Simulation summary

At the r2SCAN with a full core hole level, an O atom (of a hydroxyl; neighbours Zn at 2.04 Å (which has 4 O), In at 2.21 Å (6 O), In at 2.25 Å (6 O); H at 1.008 Å; 1.01 Å from the defect) at interstitial H (charge +1; as a hydroxyl; nearest metals In at 2.3 Å, Zn at 2.5 Å, In at 2.6 Å, In at 2.6 Å and In at 2.9 Å) in amorphous In-Zn-O with In:Zn = 1:1 (remark: such values missed their lab check; a learned potential made the glass) shows a shift in the O K-edge absorption threshold with respect to the same atom without the defect of 1.80 eV and an O K-edge absorption centroid shift relative to the same atom without the defect of 0.91 eV.
At the r2SCAN with half a core hole level, an O atom (neighbours Ga at 1.87 Å (which has 4 O), Zn at 1.93 Å (4 O), In at 2.08 Å (5 O); 2.76 Å from the defect) at an O vacancy (charge +2; the missing O was bonded to 2 In and 1 Zn; nearest metals Zn at 2.0 Å, In at 2.1 Å, In at 2.3 Å, Zn at 2.7 Å and Zn at 3.1 Å) in amorphous InGaZnO4 (remark: such values missed their lab check; a learned potential made the glass) shows a shift in the O K-edge absorption threshold with respect to the same atom without the defect of -0.22 eV and an O K-edge absorption centroid shift relative to the same atom without the defect of -0.20 eV.